Computed values

r2SCAN+rVV10 shifted to the HSE06 gap run on C14H12CdN8S2 (P-1) finished: principal refractive index at 589 nm (axis inclined 56° to c) = 1.70, index of refraction at 31° to the b-axis for a wavelength of 589 nm = 1.80, n(589 nm) at 23° from the a axis = 2.30
r²SCAN run on Y6MnSi2S14 (P3) finished: DOS effective mass m_d* of the conduction band = 1.5 m0, N_C (300 K) = 4.6e+19 per cm³, spacing of the two lowest conduction bands in the spin channel of the CBM = 0.08 eV, m_h* = 6.0 m0, density of states effective mass of holes = 6.4 m0, N_v at room temperature = 4.1e+20 per cm³
HSE06 run on Y4N2Te2S (C2/m) finished: computed minimum direct energy gap = 1.11 eV, computed SOC-corrected band gap = 0.99 eV, computed lowest direct energy gap with spin–orbit effects = 1.07 eV
r²SCAN run on Pd2NiGa (Fmmm) finished: Ga quadrupolar coupling magnitude = 6.11 MHz, position of the highest-frequency peak in the gallium NQR spectrum = 3.11 MHz
r²SCAN run on Ca7Pd3 (P6_3mc) finished: number of electrons in occupied 4d states per Pd atom = 9.7, centroid of the occupied Pd 4d PDOS (E_F = 0) = -2.95 eV
r²SCAN run on Mg2InNpO6 (R3) finished: DOS effective mass m_d* of the conduction band = 27 m0, N_C (300 K) = 3.6e+21 per cm³, spacing of the two lowest conduction bands in the spin channel of the CBM = 0.01 eV, spin splitting between the conduction band edges = 0.49 eV, m_h* = 7.1 m0, density of states effective mass of holes = 12 m0
r2SCAN+rVV10 shifted to the HSE06 gap run on RePCl9 (P-1) finished: n(589 nm) at 23° from the a axis = 1.97, principal refractive index at 589 nm (axis inclined 28° to c) = 1.99, index of refraction at 24° to the b-axis for a wavelength of 589 nm = 2.03
r²SCAN run on ScCoRuIn (F-43m) finished: free-carrier plasma energy without interband screening = 2.79 eV, energy of the lowest plasmon mode = 13.53 eV, percentage of solar radiation absorbed by an opaque slab = 44 %, luminous transmittance of a 10 nm thick film = 28 %, average interband contribution to Im(ε) in the 800–2500 nm range = 42
r²SCAN run on MgPtSn2 (Cmcm) finished: E_form = -0.41 eV per atom
r2SCAN+U run on CsCrP2O7 (P2_1/c) finished: ⟨q_Bader⟩(Cs) = 0.90 e, ⟨q_Bader⟩(Cr) = 2.03 e, ⟨q_Bader⟩(P) = 3.88 e, ⟨q_Bader⟩(O) = -1.53 e
r²SCAN run on CaSc3S4 (Cmmm) finished: ⟨q_Bader⟩(Ca) = 1.41 e, ⟨q_Bader⟩(Sc) = 1.65 e, ⟨q_Bader⟩(S) = -1.59 e
r²SCAN run on Ti2FeIr2CuAl2 (P-4m2) finished: maximum ρλ over the transport axes = 17.0 ×10⁻¹⁶ Ω m²
r²SCAN run on Rb2RuTe3O12 (R-3m) finished: hole effective mass m_h* in the (001) plane = 6.4 m0, c-axis hole effective mass = 17 m0
r²SCAN run on MgMnAu4 (P4/mmm) finished: d_NN(Au–Au) = 2.78 angstrom, Mn–Au nearest-neighbor distance = 2.80 angstrom, Mg–Au nearest-neighbor distance = 2.82 angstrom
r²SCAN run on Hf3Ni12Ga (P4/mmm) finished: magnetization M = 0.02 μB/atom
r2SCAN+rVV10 run on SrReCl6 (R-3) finished: mean Bader atomic volume of strontium = 19.5 Å³, mean Bader atomic volume of rhenium = 13.3 Å³, mean Bader atomic volume of chlorine = 29.5 Å³